Computed values

1. OsAl [Pm-3m], 0.2 at.% excess Al: r2SCAN + dilute-defect thermodynamics (remark: this method missed its lab check on diffusion in compounds; a lower path may exist; uses lower magnetic states in which it wasn't relaxed) Arrhenius activation energy of Os antisite-vacancy pair diffusion at 300 °C, including defect formation and migration 7.12 eV, total effective activation energy for diffusion by vacancy pairs (divacancies) at 300 °C, formation plus migration 6.12 eV, E_a = E_f + E_m for diffusion by the Al interstitial mechanism at 300 °C, effective value 5.72 eV